Simulation summary

[PBEsol on HSE06 geometries] AlN, Zr_Al-Zr_Al associate, charge -1, spin 1/2, about Cs symmetry, nucleus: N with 3 Al at 1.83 to 1.87 Å and 1 Zr at 2.12 Å, 2.12 Å from the atom with the most spin, mean of 2 alike: isotropic ¹⁴N hyperfine coupling a = 0.49 MHz, axial ¹⁴N hyperfine coupling b (A∥ = a + 2b) = 1.26 MHz, quadrupole coupling eQVzz/h of ¹⁴N = -0.83 MHz, net spin on the atom (in its Voronoi cell) = 0.037 electrons
[DD-PBE0 on HSE06 geometries] h-BN (space group P63/mmc), Va_N-Mg_B associate, at the measured lattice, charge -1, spin 1/2, about Cs symmetry, nucleus: N with 3 B at 1.44 to 1.45 Å, 3.28 Å from the atom with the most spin, mean of 2 alike: isotropic ¹⁴N hyperfine coupling a = 1.66 MHz, axial ¹⁴N hyperfine coupling b (A∥ = a + 2b) = 0.41 MHz, quadrupole coupling eQVzz/h of ¹⁴N = -0.15 MHz, net spin on the atom (in its Voronoi cell) = 0.009 electrons
[r²SCAN on HSE06 geometries] beta-Si3N4 (space group P63/m), Ge on Si's site next to P on Si's site, charge 0, spin 1/2, about C1 symmetry, nucleus: N with 2 Si at 1.66 to 1.69 Å and 1 Ge at 1.88 Å, 1.88 Å from the atom with the most spin (remark: this charge is never the stable one; in a test radical the isotropic part was over 25% off the all-electron value): isotropic ¹⁴N hyperfine coupling a = 80.9 MHz, axial ¹⁴N hyperfine coupling b (A∥ = a + 2b) = 6.71 MHz